r2SCAN+rVV10 predicts that BEt3 adsorbed on hydroxylated α-Al2O3(0001), with 15.3 bridging OH per nm² (non-dissociative adsorption, θ = 0.73 nm⁻²) has a deformation energy of the surface of 0.01 eV, an energy cost of distorting the adsorbate from its free geometry to its adsorbed geometry of 0.02 eV, an adsorbate-slab interaction energy, excluding deformation energies of -0.78 eV and a nonlocal correlation contribution to the adsorption energy (dispersion) of -0.46 eV.
r2SCAN+rVV10 predicts that OH adsorbed on amorphous SiO2 with 4.1 OH per nm² (coverage 0.69 per nm², intact) (remark: distant slab atoms move, so it may depend on the cell's size; one small patch, and a learned potential made the glass; the surface is metastable, as it has a lower form; a bond of the surface opens) has a deformation energy of the surface of 5.96 eV, an energy cost of distorting the adsorbate from its free geometry to its adsorbed geometry of 0.00 eV, an adsorbate-slab interaction energy, excluding deformation energies of -6.84 eV, a nonlocal correlation contribution to the adsorption energy (dispersion) of -0.06 eV, a ΔZPE_ads of 0.17 eV and a highest harmonic vibrational frequency of the adsorbate of 3561 cm-1.
r2SCAN+rVV10 gives (3-aminopropyl)triethoxysilane adsorbed on Si(100)-(2×1), with one Cl on each dimer atom (coverage 0.42 per nm², intact) a deformation energy of the surface of 1.63 eV, an energy cost of distorting the adsorbate from its free geometry to its adsorbed geometry of 0.17 eV, an adsorbate-slab interaction energy, excluding deformation energies of -2.73 eV and a nonlocal correlation contribution to the adsorption energy (dispersion) of -0.68 eV.
r2SCAN+rVV10 predicts that GaCl3 adsorbed on fluorinated monoclinic HfO2(-111), with 18.3 F per nm² (coverage 0.76 per nm², intact) (remark: the surface is metastable, as it has a lower form; a bond of the surface opens) has a deformation energy of the surface of 0.75 eV, an energy cost of distorting the adsorbate from its free geometry to its adsorbed geometry of 0.41 eV, an adsorbate-slab interaction energy, excluding deformation energies of -2.17 eV, a nonlocal correlation contribution to the adsorption energy (dispersion) of -0.38 eV, a ΔZPE_ads of 0.03 eV and a highest harmonic vibrational frequency of the adsorbate of 470 cm-1.